Hf₂Co₇ (space group C2/m, no. 12); HSE06 hybrid DFT (remark: doubtful: it relaxed to a cell whose proportions differ from the given one's by over 8%); electronic DOS in a window of about ±0.2 eV centered on the Fermi energy: 0.321 states/eV per atom; spin polarization P close to the Fermi level: 10.50 %; maximum atom-resolved spin moment: 1.946 Bohr magnetons
HfIr₇ (space group Fm-3m, no. 225); WC; calculated bandgap: 0.00 eV
Ni₂AuIn₂ (space group P3m1, no. 156), pressure: 8 GPa; DFT (PBEsol); calculated bandgap: 0.00 eV
delafossite ScCuO₂ (space group R-3m, no. 166), biaxially strained by +4.5% in the (0001) plane, cell otherwise fixed; HSE06 hybrid DFT; electron effective mass m*: 0.77 m0
TiMnIrSn (space group F-43m, no. 216); PBE0; volume per atom: 14.8 Å3/atom
NbW₂CN₂ (space group Amm2, no. 38), ε_[100] = -2%, uniaxial; DFT (PBEsol); electronic DOS in a window of about ±0.2 eV centered on the Fermi energy: 0.307 states/eV per atom; strain-induced change in total energy: 10.70 meV/atom; tension-positive uniaxial stress: -16.46 GPa
BaRhSi (space group P2₁3, no. 198); rSCAN (remark: doubtful: it includes the strain energy of another functional's geometry); E_f: -0.72 eV atom⁻¹
Sn₆Se₅ (space group C2/m, no. 12); MACE-MPA-0 (machine-learned potential); K_0: 29 GPa